{"formula": "monoclinic Ni2Hf4SbP", "sg": "Pm", "xc": "r2SCAN meta-GGA", "NN Ni–P separation [Å]": 2.33, "NN Ni–Sb separation [Å]": 2.50, "NN Hf–Ni separation [Å]": 2.56, "NN Hf–P separation [Å]": 2.69}
{"formula": "CaNi4Ag", "sg": "F-43m", "xc": "r2SCAN meta-GGA", "interband imaginary permittivity ε″ at 3 eV": 10, "interband imaginary permittivity ε″ at 5 eV": 5.1}
{"formula": "monoclinic ZnAu11Ba", "sg": "C2/m", "xc": "r2SCAN meta-GGA", "bare Drude plasma energy [eV]": 4.94, "minimum unscreened plasma energy over polarizations [eV]": 4.52, "plasmonic quality factor −ε1/ε2 at 633 nm": 1.1, "absorptance averaged over the solar spectrum in the opaque limit [%]": 32, "T_lum (film thickness 10 nm) [%]": 38, "width of the energy range where the principal components of Re ε differ in sign [eV]": 0.00}
{"formula": "CsNb4Br11", "sg": "Pmma", "xc": "r2SCAN+rVV10", "elastic modulus c11 [GPa]": 81.8, "elastic modulus c12 [GPa]": 23.8, "elastic modulus c13 [GPa]": 16.7, "elastic modulus c22 [GPa]": 77.5, "elastic modulus c23 [GPa]": 9.4, "elastic modulus c33 [GPa]": 32.4}
{"formula": "orthorhombic Rh2Ca3Si2", "sg": "Pbcm", "xc": "r2SCAN meta-GGA", "Drude plasma frequency [eV]": 1.79, "rms Fermi velocity ⟨v_F²⟩^(1/2) [×10⁵ m/s]": 2.73, "product of resistivity and mean free path [×10⁻¹⁶ Ω m²]": 47.4, "minimum plasma energy ħω_p [eV]": 0.85, "highest plasma frequency ωp in any direction [eV]": 2.26, "ρ0λ along the best axis [×10⁻¹⁶ Ω m²]": 34.3}
{"formula": "tetragonal InY8S4", "sg": "I4/m", "xc": "r2SCAN+rVV10", "optical absorption per unit volume of a small spherical particle in water between 400 and 700 nm [μm²/μm³]": 24, "optical absorption per unit volume of a small spherical particle in water between 700 and 1350 nm [μm²/μm³]": 8.3}
{"formula": "Ba2MgCu3Sn4", "sg": "P-4m2", "xc": "r2SCAN meta-GGA", "bulk modulus B [GPa]": 56}
{"formula": "rhombohedral AuAgRh2Mg4", "sg": "R-3m", "xc": "r2SCAN meta-GGA", "DOS(EF) (with SOC) [per eV per atom]": 0.43}
{"formula": "tetragonal FeCr", "sg": "P4/nmm", "xc": "r2SCAN meta-GGA", "resistivity–mean free path product along the worst axis [×10⁻¹⁶ Ω m²]": 314}
{"formula": "trigonal Zn2LaSb2", "sg": "P-3m1", "xc": "r2SCAN+rVV10", "elastic modulus c11 [GPa]": 92.4, "elastic modulus c12 [GPa]": 48.8, "elastic modulus c13 [GPa]": 44.8, "elastic modulus c33 [GPa]": 88.8, "elastic modulus c44 [GPa]": 32.0, "elastic modulus c14 [GPa]": 13.9}
{"formula": "rhombohedral GeSb2Se4", "sg": "R3m", "xc": "HSE06 + SOC", "average electron effective mass [m0]": 0.16}
{"formula": "tetragonal BiInCo2Nb2", "sg": "I-42d", "xc": "r2SCAN meta-GGA", "average partial charge on niobium by Bader partitioning [e]": 1.09, "average partial charge on cobalt by Bader partitioning [e]": -0.91, "average partial charge on indium by Bader partitioning [e]": -0.05, "average partial charge on bismuth by Bader partitioning [e]": -0.31}
{"formula": "hexagonal AuV4C2S", "sg": "P-6m2", "xc": "r2SCAN meta-GGA", "density of states at the Fermi level [per eV per atom]": 0.73}
{"formula": "tetragonal CdPd5P", "sg": "P4/mmm", "xc": "r2SCAN meta-GGA", "optical absorption per unit volume of a small spherical particle in water between 400 and 700 nm [μm²/μm³]": 17, "optical absorption per unit volume of a small spherical particle in water between 700 and 1350 nm [μm²/μm³]": 4.8}
{"formula": "monoclinic As2S3O12", "sg": "P2_1/c", "xc": "r2SCAN+rVV10", "average Bader volume of As [Å³]": 15.2, "average Bader volume of S [Å³]": 3.7, "average Bader volume of O [Å³]": 15.6}
{"formula": "SrAg2ZnF8", "sg": "P-1", "xc": "r2SCAN meta-GGA", "average partial charge on silver by Bader partitioning [e]": 1.25, "average partial charge on strontium by Bader partitioning [e]": 1.74, "average partial charge on zinc by Bader partitioning [e]": 1.54, "average partial charge on fluorine by Bader partitioning [e]": -0.72}
{"formula": "monoclinic CdH3SI3", "sg": "Pm", "xc": "r2SCAN+rVV10 shifted to the HSE06 gap", "principal refractive index at 589 nm (6° from a)": 2.01, "refractive index at 589 nm for light polarized along b": 2.10, "refractive index (589 nm, nearly ⊥ ab plane)": 2.16}
{"formula": "triclinic Sn2InAg2", "sg": "P-1", "xc": "HSE06 hybrid DFT", "calculated Eg [eV]": 0.00}
{"formula": "Rb3LaU2S6", "sg": "C2/m", "xc": "r2SCAN+rVV10", "average partial charge on rubidium by Bader partitioning [e]": 0.79, "average partial charge on lanthanum by Bader partitioning [e]": 1.88, "average partial charge on uranium by Bader partitioning [e]": 1.94, "average partial charge on sulfur by Bader partitioning [e]": -1.36}
{"formula": "Zr5Ni", "sg": "P4/mmm", "xc": "r2SCAN meta-GGA", "N_4d(EF) of Zr in states/(eV·Zr atom)": 0.88, "N_3d(EF) of Ni in states/(eV·Ni atom)": 0.58}
{"formula": "monoclinic Zr5HfN5", "sg": "C2/m", "xc": "r2SCAN meta-GGA", "optical absorption per unit volume of a small spherical particle in water between 400 and 700 nm [μm²/μm³]": 23, "optical absorption per unit volume of a small spherical particle in water between 700 and 1350 nm [μm²/μm³]": 4.6}
{"formula": "tetragonal CuBaPS4", "sg": "I-4", "xc": "r2SCAN+rVV10", "E_form [eV atom⁻¹]": -0.96}
{"formula": "tetragonal SnGaRh2", "sg": "P4/mmm", "xc": "r2SCAN meta-GGA", "N_4d(EF) of Rh in states/(eV·Rh atom)": 0.48, "N_4s(EF) of Ga in states/(eV·Ga atom)": 0.026, "N_4p(EF) of Ga in states/(eV·Ga atom)": 0.12, "N_5s(EF) of Sn in states/(eV·Sn atom)": 0.030, "N_5p(EF) of Sn in states/(eV·Sn atom)": 0.21}
{"formula": "BaNi2Sn", "sg": "R-3m", "xc": "r2SCAN meta-GGA", "bare Drude plasma energy [eV]": 4.67, "minimum unscreened plasma energy over polarizations [eV]": 1.42, "lowest bulk plasmon energy [eV]": 10.78, "absorptance averaged over the solar spectrum in the opaque limit [%]": 47, "T_lum (film thickness 10 nm) [%]": 36, "width of the energy range where the principal components of Re ε differ in sign [eV]": 0.64}